Calculated properties

With HSE06-D3(BJ) on r2SCAN+rVV10 geometries, we obtain for one Cl atom on free-standing graphene with a divacancy whose 4 rim atoms are replaced by N and O in turn (at the saddle point for passage through the sheet) (remark: bonds of the sheet break open) a total spin magnetic moment of 1 μB. Calculations on an S-vacancy–2H complex near the interface of an amorphous SiO2 overlayer on monolayer MoS2 (d = 1.5 Å from interface 1 into ML MoS2) with HSE06+D3(BJ) (remark: one site in one model) yield a net spin magnetic moment in charge state 0 of 0.00 μB.